Simulation summary

- ZrN (space group Fm-3m), (111) biaxial tension, equal in-plane strains, zero out-of-plane normal stress: DFT-PBEsol (remark: past the first instability in r2SCAN) average in-plane true stress at 12% biaxial strain 40.4 GPa, average in-plane true stress at 14% biaxial strain 43.8 GPa, average in-plane true stress at 16% biaxial strain 45.8 GPa, average in-plane true stress at 17% biaxial strain 46.1 GPa, average in-plane true stress at 18% biaxial strain 45.9 GPa, average in-plane true stress at 18.5% biaxial strain 44.8 GPa